Ti4VN4 in I4/m, no. 87 / SevenNet-l3i5 (machine-learned potential) / shear modulus (VRH average) 124.8 GPa / Young's modulus (Voigt–Reuss–Hill average) 319.1 GPa / elastic tensor component C11 427.1 GPa / elastic tensor component C12 158.0 GPa / elastic tensor component C13 137.8 GPa / elastic tensor component C33 438.1 GPa
RbGaPH in P3m1, no. 156, (11-20) face, 3.9 Å film / MS1 / E_vac − E_VBM 3.5 eV
W7Ag in Cmmm / PET-MAD-S 1.6 (machine-learned potential) / softest optical mode frequency at q = 0 (negative if unstable) 20.90 1/cm
AgHg2GaS4 in I-42m, no. 121 / r2SCAN meta-GGA / elastic tensor component C33 73.34 GPa / elastic tensor component C44 23.20 GPa / Poisson's ratio (Hill) 0.375 / polycrystalline P-wave velocity 3.726 km s⁻¹ / transverse elastic wave velocity in the polycrystal 1.666 km s⁻¹ / Debye temperature Θ_D from the average sound velocity 194.6 K
Pt5S5Se3Te2 in P3m1, no. 156, Bi atom occupying a Se lattice site (site 1 of 3), 1 in 9 / r2SCAN meta-GGA (remark: doubtful: it includes the strain energy of another functional's geometry) / energy of substitution 0.8 eV
Lu2Pt in Pnma, no. 62, (010) face, 9.2 Å film / N12 (remark: doubtful: it includes the strain energy of another functional's geometry) / surface energy per unit area 1.3 J m-2
CaC2-type YC2, S atom occupying a C lattice site, 10% S / vdW-DF3-opt1 / density of states within about 0.4 eV of the Fermi energy 0.232 states/eV per atom
Y2Cu4AlGe3 in P-4m2, Zn substituting for Al, 1 in 4 / HSE06 hybrid DFT / density of states within about 0.4 eV of the Fermi energy 0.271 states/eV per atom